Crystal	Space group	Method	Result
NiGeO2	P4/nmm	DFT-LDA	DOS within ~0.2 eV of E_F 0.218 states/eV per atom
WRhNiAg	P4mm	r2SCAN meta-GGA	DOS within ~0.2 eV of E_F 1.193 states/eV per atom; ⟨v_F⟩ 2.770 10⁵ m/s